Simulation summary

According to RPBE//rev-vdW-DF2, (CH3)3CNH2(ads) → CH3C(CH2)(CH3)NH2(ads) + H(ads) on Ru(0001) with 1.3 nm⁻² of preadsorbed 2,3-dimethylbutadiene (1.59 nm² cell, dmbd: 2,3-dimethylbutadiene) (remark: any barrier to entering the layer is left out) has an apparent activation energy relative to the gas-phase reactant of 0.81 eV. According to RPBE on r2SCAN geometries, Au on Os's site in Os (space group P63/mmc) (remark: not checked against measurements) has an E_sol(Au) vs. bulk Au of 2.14 eV. At the r2SCAN+rVV10 on rev-vdW-DF2 geometries level, an ordered monolayer of the carboxylic acid C13H26O2 (R-COOH → RCOO* + H*, R = dodecyl, H* on a surface anion) on clean (1-102) facet of α-phase Al2O3 (remark: this kind of calculation missed its lab check) shows a preferred areal density based on per-molecule energy (2.74 versus 4.11) of 4.11 molecules/nm². According to r2SCAN+rVV10, a C atom (in C2H3O2; bonded to 3 H and C) of reacted acetic acid (split into C2H3O2 (on Si) and H (on N)) on amorphous Si3N4 (F: 4.3 nm⁻², NH: 4.3 nm⁻²) (0.86 nm⁻² coverage) (remark: one small patch, and a learned potential made the glass; the surface is metastable, as it has a lower form; other products may be lower) has a C-H bond distance of 1.09 Å, a bond distance R(C–C) of 1.50 Å and a height h above the top non-H atom of the adsorbate-free slab of 1.9 Å. According to r2SCAN meta-GGA, an O atom (bonded to 1 Ga and 3 Zn at 1.92 to 2.00 Å) in amorphous Ga-Zn-O with Ga:Zn = 1:1 (quenched structure 3, no defects) (remark: such values missed their lab check; a learned potential made the glass) has a NQCC C_Q for ¹⁷O of -1.88 MHz and a quadrupolar asymmetry parameter ηQ of 0.77. At the LAK on r2SCAN geometries level, an O atom (bonded to 2 Ga and 1 Zn; 1.60 Å from the defect) at interstitial H (charge +1; as a hydroxyl; nearest metals Ga at 2.3 Å, Zn at 2.4 Å, Ga at 2.5 Å, Ga at 2.5 Å and Zn at 2.6 Å) in amorphous Ga-Zn-O with Ga:Zn = 2:1 (remark: such values missed their lab check; a learned potential made the glass; the sign means little, as η is near 1) shows a NQCC C_Q for ¹⁷O of -3.55 MHz. At the RPBE//r2SCAN+rVV10 level, the reaction PH3(g) + Cl* → PH2* + HCl(g) (exchange with a surface group; the molecule's H atom bonds to the surface group's Cl atom, and the rest of the molecule stays on the surface) at a surface Ga atom on otherwise clean GaP(001)-(2×4) with mixed dimers (next to one H-capped P atom, supercell area 2.36 nm²) (remark: not checked against measurements) shows a reactant adsorption energy (negative if bound) of -0.21 eV, a net energy change from isolated reactants to isolated products of 0.81 eV, a pre-desorption reaction energy E_rxn (vs. separated reactants) of 0.72 eV and an energy of desorption of the volatile reaction product of 0.09 eV. At the r2SCAN+rVV10//rev-vdW-DF2 level, CHNH2* → NH2* + CH* on Si-terminated Mo5Si3(110) (remark: the same calculation in rev-vdW-DF2 missed its lab check) shows a transition-state energy relative to the adsorbed reactant of 0.86 eV.